Relaxed structures from a DFT study of the gas-phase ligand exchange Rh(hfac)(CO)2 + SiH(CH3)3 → RhH(CO)2 + Si(CH3)3(OC(CF3)(CHC(CF3)(O))); hfac: hexafluoroacetylacetonate

They can include metastable forms and fragments. Learned potentials proposed many of the starting structures.

A free molecule (8 C, 6 F, 10 H, 2 O and 1 Si atoms, singlet), relaxed in ωB97X-D3(BJ):
27
pbc="F F F"
C -0.841 0.146 -1.892
H -0.62 -0.931 -1.882
H 0.055 0.69 -2.231
H -1.636 0.324 -2.634
Si -1.41 0.757 -0.232
C -2.792 -0.227 0.512
H -2.535 -1.293 0.569
H -3.018 0.135 1.528
H -3.704 -0.112 -0.096
C -1.851 2.563 -0.307
H -2.089 2.95 0.696
H -1.025 3.162 -0.719
H -2.736 2.714 -0.947
O -0.094 0.664 0.851
C 1.189 0.43 0.665
C 1.787 -0.763 0.463
H 2.873 -0.793 0.379
C 1.05 -2.031 0.408
O -0.151 -2.17 0.392
C 1.956 -3.296 0.37
F 1.241 -4.416 0.341
F 2.76 -3.328 1.451
F 2.745 -3.263 -0.724
C 2.025 1.712 0.747
F 1.826 2.336 1.916
F 3.34 1.484 0.614
F 1.653 2.556 -0.238

The products' complex (10 C, 6 F, 11 H, 4 O, 1 Rh and 1 Si atoms, singlet), relaxed in ωB97X-D3(BJ):
33
pbc="F F F"
Rh -0.746 1.164 -2.319
C -2.521 0.361 -2.242
O -3.59 -0.03 -2.182
C -1.305 2.863 -2.645
O -1.634 3.941 -2.849
O 0.319 -0.704 -2.107
C 0.189 -1.727 -1.458
C -0.678 -1.945 -0.31
H -1.047 -2.959 -0.155
C -1.049 -0.984 0.571
O -0.639 0.26 0.615
C -2.105 -1.301 1.641
F -3.164 -0.495 1.479
F -1.61 -1.094 2.873
F -2.531 -2.571 1.578
C 1 -2.967 -1.923
F 1.711 -2.713 -3.014
F 0.164 -3.991 -2.179
F 1.836 -3.351 -0.94
C 0.493 2.807 0.941
H 1.351 3.39 1.312
H -0.404 3.122 1.497
H 0.347 3.039 -0.124
Si 0.809 1.002 1.169
H 0.668 1.941 -2.379
C 2.245 0.359 0.186
H 2.178 0.651 -0.871
H 3.171 0.786 0.605
H 2.337 -0.737 0.255
C 1.009 0.538 2.959
H 1.925 1.012 3.351
H 1.112 -0.549 3.093
H 0.16 0.881 3.568
